Calculated properties

r²SCAN predicts that an Au dopant on a Mg site (Au_Mg) (site 3 of 3) in Mg9In4 (I4/m, tetragonal) (1 in every 27 substituted) has a lattice parameter a of 11.34 angstrom, a c-axis lattice parameter of 4.496 angstrom, an average distance from the dopant site to its 12 nearest neighbors of 3.090 angstrom and a ΔV/V (per-atom volumes) of -1.223 %.
r²SCAN predicts that an Au dopant on an Ag site (Au_Ag) in Ni4AgIn (F-43m, cubic) (1 in every 4 substituted) (remark: not the ground state; doubtful) has a lattice parameter a of 6.784 angstrom, an average distance from the dopant site to its 16 nearest neighbors of 2.843 angstrom and a ΔV/V (per-atom volumes) of -0.028 %.
r²SCAN gives a Mo dopant on a Pd site (Mo_Pd) (site 2 of 2) in Pd2Al (Pnma, orthorhombic) (12.5% Mo substitution) a lattice parameter a of 5.381 angstrom, a lattice constant b of 4.131 angstrom, a c-axis lattice parameter of 7.819 angstrom, an average distance from the dopant site to its 13 nearest neighbors of 2.800 angstrom and a ΔV/V (per-atom volumes) of 1.044 %.
r²SCAN predicts that S substituting for O (2-fold site) in Rb3NaW2O8 (P-3m1) (1 in 24) has a lattice parameter a of 6.156 angstrom, a c-axis lattice parameter of 8.072 angstrom, an average distance from the dopant site to its nearest neighbor of 2.201 angstrom and a ΔV/V (per-atom volumes) of 2.386 %.
r²SCAN predicts that a Ru dopant on a Ti site (Ru_Ti) in Heusler TiCo2Al (1 in every 8 substituted) has a lattice parameter a of 5.805 angstrom, an average distance from the dopant site to its 8 nearest neighbors of 2.505 angstrom and a ΔV/V (per-atom volumes) of 0.354 %.
PBEsol gives a Fe dopant on an Ir site (Fe_Ir) in Mg3TaIr4 (P4/mmm, tetragonal) (1 in every 16 substituted) a lattice parameter a of 4.377 angstrom, a c-axis lattice parameter of 6.195 angstrom, an average distance from the dopant site to its 8 nearest neighbors of 2.671 angstrom and a ΔV/V (per-atom volumes) of -0.296 %.
r²SCAN predicts that a Sn dopant on a Mg site (Sn_Mg) in BaMg2Ge2 (I4/mmm, tetragonal) (1 in every 10 substituted) has a lattice parameter a of 4.635 angstrom, a c-axis lattice parameter of 11.64 angstrom, an average distance from the dopant site to its 4 nearest neighbors of 2.839 angstrom and a ΔV/V (per-atom volumes) of 1.171 %.
rVV10 predicts that ordered GaTe0.5Se0.5 (P-1, triclinic) has a lattice parameter a of 4.018 angstrom, a lattice constant b of 6.921 angstrom and a c-axis lattice parameter of 17.01 angstrom.
r²SCAN gives a Re dopant on a Ti site (Re_Ti) in L12 TiRh3 (1 in every 8 substituted) a lattice parameter a of 3.819 angstrom, an average distance from the dopant site to its 12 nearest neighbors of 2.674 angstrom and a ΔV/V (per-atom volumes) of -0.125 %.
r²SCAN gives Ag2Cd4Tl2S7Cl (Cm, monoclinic) (dopants on mutually distant sites) a lattice parameter a of 25.11 angstrom, a lattice constant b of 8.396 angstrom, a c-axis lattice parameter of 8.370 angstrom and a shortest Cl–Cl distance of 5.106 angstrom.
r²SCAN predicts that Mg4La2IrCu (Amm2) has a lattice parameter a of 8.336 angstrom, a lattice constant b of 4.296 angstrom and a c-axis lattice parameter of 10.31 angstrom.
r²SCAN gives Sn substituting for P (site 1 of 3) in Ga4Al2P3As3 (Pm) (1 in 6) a lattice parameter a of 6.821 angstrom, a lattice constant b of 3.985 angstrom, a c-axis lattice parameter of 9.813 angstrom, an average distance from the dopant site to its 4 nearest neighbors of 2.575 angstrom and a ΔV/V (per-atom volumes) of 3.221 %.
r²SCAN predicts that Mo substituting for Pd in TaPd (P4/nmm) (1 in 16) has a lattice parameter a of 3.275 angstrom, a c-axis lattice parameter of 6.128 angstrom, an average distance from the dopant site to its 14 nearest neighbors of 2.949 angstrom and a ΔV/V (per-atom volumes) of 0.281 %.
r²SCAN gives a Mg dopant on an Ag site (Mg_Ag) in Ca3Pd2Ag (P4/mmm, tetragonal) (1 in every 4 substituted) a lattice parameter a of 3.577 angstrom, a c-axis lattice parameter of 10.81 angstrom, an average distance from the dopant site to its 14 nearest neighbors of 3.397 angstrom and a ΔV/V (per-atom volumes) of 1.573 %.
r²SCAN predicts that a Br dopant on a Cl site (Br_Cl) in Cs2CdSnCl6 (Fm-3m, cubic) (1 in every 18 substituted) has a lattice parameter a of 10.86 angstrom, an average distance from the dopant site to its 2 nearest neighbors of 2.831 angstrom and a ΔV/V (per-atom volumes) of 0.878 %.
r²SCAN gives Nb substituting for Cu in T′-La2CuO4 (I4/mmm) (1 in 5) a lattice parameter a of 4.046 angstrom, a c-axis lattice parameter of 12.58 angstrom, an average distance from the dopant site to its 4 nearest neighbors of 1.950 angstrom and a ΔV/V (per-atom volumes) of 2.433 %.